First-principles data

| compound | space group | system | method | result |
|---|---|---|---|---|
| B19 MoPt | - | +0.5% axial strain in the [100] direction | PET-MAD-S 1.6 (machine-learned potential) | volume per atom 15.1 Å3/atom |
| triclinic InLi2SScSe3 | P1 | cell parameters taken from Li2InAlSSe3 | LDA | calculated band gap 2.20 eV |